crystal	space group	method	result	observed
As2Hf6V	P-62m	DFT-r2SCAN	ΔHf -0.56 eV per atom	-
AgBa2In4Zn3	P-4m2	DFT-r2SCAN	density of electronic states g(E) within roughly 0.4 eV on either side of the Fermi level 0.500 states/eV per atom	-
Chevrel-phase Mo3Se4	-	WC	calculated widest band gap in the vicinity of the Fermi level 1.174 eV; calculated energy separation between the highest filled and lowest empty states 0.022 eV	band gap 0 eV (Chevrel phase, a metal, no gap)
Nb9Ta2	C2/m	PET-OMat-S (machine-learned potential)	lowest ω_opt(Γ) (< 0 if imaginary) 86.19 1/cm	-